[r2SCAN+U] CoGaGeO5 (P-1): net magnetic moment = 0.00 μB per atom
[DFT-r2SCAN] TiWC2 (P63/mmc): volume = 10.2 Å³ per atom
[DFT-r2SCAN] InAlO (P3, #143): volume = 15.9 Å³ per atom
[r2SCAN+rVV10] CoBTe3 (C2/m, #12): volume = 22.0 Å³ per atom
[DFT-r2SCAN] MnAl3Ge (P-1, #2): formation energy = -0.04 eV per atom
[r2SCAN+rVV10] InGeSb (P3m1, #156): formation energy = -0.01 eV per atom
[DFT-r2SCAN] Cr3Ni3Pd (Cm, #8): density = 8.39 g/cm³, energy above competing phases = 108 meV/atom, cohesive energy = 4.01 eV/atom, states at Fermi level = 0.93 per eV per atom
[r2SCAN+rVV10] Ag3SbO3 (P-62m, #189): formation energy = -0.80 eV per atom
[r2SCAN+rVV10] Sb2Te2S (R-3m, #166): shear modulus = 20 GPa, Young's modulus = 49 GPa
[r2SCAN+rVV10] Mg2(SO4)S (P-1): density = 2.68 g/cm³, energy above competing phases = 88 meV/atom, cohesive energy = 4.66 eV/atom
[DFT-r2SCAN] La2YSe (P4/nmm, #129): largest atomic moment = 0.22 μB, magnetisation = 0.04 T, size of the spin polarisation at Fermi level = 32 %, lead of parallel spins over the best other order = 80.9 meV per magnetic atom
[DFT-r2SCAN] InGeSi (I41md, #109): volume = 25.4 Å³ per atom